DFT results

Q: What does r2SCAN with spin–orbit coupling give for electrons in Sc2Se3 [R-3] (remark: The undoped crystal's own electrons and holes change the coefficient by 10 μV/K or more up to 10¹⁸ per cm³ at 900 K, and the second set's often at heavier doping and lower temperature too. Those values hang on the gap, and on giving electrons and holes the same relaxation time. r2SCAN usually makes a gap too narrow. HSE06 gives these bands a gap of 1.68 eV)?
A: The S at carrier concentration 1e+18 cm⁻³ and T = 300 K is -688 μV/K, the S at carrier concentration 1e+19 cm⁻³ and T = 300 K is -489 μV/K, the S at carrier concentration 1e+20 cm⁻³ and T = 300 K is -290 μV/K and the S at carrier concentration 1e+21 cm⁻³ and T = 300 K is -91 μV/K.